Simulation summary

| Formula | Symmetry | Theory | Remark | Highest zone-center phonon frequency [cm⁻¹] |
|---|---|---|---|---|
| Sc3ZnGa3Ge2 | P-62m | PET-OMat-S (machine-learned potential) | without LO-TO splitting | 230 |
| MgCuInTe3 | Cm | DFT-PBEsol | without LO-TO splitting | 259 |
| Ca2ZnNAs | P2_1/m | DFT-PBEsol | without LO-TO splitting | 628 |
| Hf2ZnC | P6_3/mmc | PET-MAD-S 1.6 (machine-learned potential) | without LO-TO splitting | 584 |
| Au3CuGa2 | Pmmn | PET-MAD-S 1.6 (machine-learned potential) | without LO-TO splitting | 198 |
| Zr2InAl | Pmmm | PET-OMat-S (machine-learned potential) | without LO-TO splitting | 257 |
| BaNiGe2 | R-3m | DFT-PBEsol | without LO-TO splitting | 218 |
| VSnO4 | I4_1md | DFT-PBEsol | without LO-TO splitting | 739 |
| W5RuPt4 | P4/mmm | DFT-PBEsol | without LO-TO splitting | 229 |
| Ga2GeSe | I-42d | PET-OMAD-S (machine-learned potential) | without LO-TO splitting | 287 |
| Ca3Zn2Si4 | C2/m | PET-OMat-S (machine-learned potential) | without LO-TO splitting | 410 |
| Ti3MoC3N | R3m | DFT-PBEsol | without LO-TO splitting | 710 |
| Pd2CuIn4 | R-3m | DFT-PBEsol | without LO-TO splitting | 214 |
| Mg2MnNi3 | P6_3/mmc | PET-OMat-S (machine-learned potential) | without LO-TO splitting | 330 |
| CoCu2Al | C2/m | DFT-PBEsol | without LO-TO splitting | 343 |
| Pt3Ag2 | R-3m | EAM (force field) | without LO-TO splitting | 173 |
| InAlCl6 | C2 | rVV10 | without LO-TO splitting | 349 |
| Fe3Co3Ni | R3m | SevenNet-l3i5 (machine-learned potential) | without LO-TO splitting | 357 |
| CoPt2Cu2 | R3m | MACE-MPA-0 (machine-learned potential) | without LO-TO splitting | 234 |
| CaPdGe | P2_1/c | DFT-PBEsol | without LO-TO splitting | 249 |
| AuAg2In | P-3m1 | PET-OMat-S (machine-learned potential) | without LO-TO splitting | 157 |
| AgCu9 | C2/m | PET-MAD-S 1.6 (machine-learned potential) | without LO-TO splitting | 235 |
| BeZnTe2 | P3m1 | DFT-PBEsol | without LO-TO splitting | 461 |
| Ca5Zn4Ga | P4/mmm | DFT-PBEsol | without LO-TO splitting | 190 |